α-quartz SiO₂ (space group No. 154), Mg–N complex (Mg_Si–N_O), charge -1, spin 1, about C1 symmetry, nucleus: O with 1 Si at 1.56 Å and 1 Mg at 1.86 Å, 2.91 Å from the atom with the most spin / HSE06 / ¹⁷O isotropic hyperfine coupling constant: -3.61 MHz / ¹⁷O axial hyperfine parameter b with A∥ = a + 2b: -1.67 MHz / quadrupolar coupling constant χ of oxygen-17: -2.49 MHz / EFG asymmetry parameter η: 0.21 / net unpaired spin inside the atomic Voronoi polyhedron: 0.017 electrons / net s-electron spin within the atom's projector augmented-wave sphere: 0.001 electrons
monoclinic HfO2 (space group P21/c), interstitial Ru, charge +1, spin 1/2, about Ci symmetry, nucleus: O with 4 Hf at 2.13 to 2.28 Å, 3.37 Å from the atom with the most spin, mean of 2 alike / DD-PBE0 on HSE06 geometries / ¹⁷O isotropic hyperfine coupling constant: -1.38 MHz / ¹⁷O axial hyperfine parameter b with A∥ = a + 2b: -0.67 MHz / quadrupolar coupling constant χ of oxygen-17: -0.67 MHz / net unpaired spin inside the atomic Voronoi polyhedron: 0.004 electrons